Computed values

formula & symmetry & theory & result \\
\hline
tetragonal TaRu2Zn & P4/mmm, No. 123 & r²SCAN & Fermi-level density of states 0.50 per eV per atom \\
KGdP4O12 & P21 & r²SCAN & Gd local moment 6.88 Bohr magnetons \\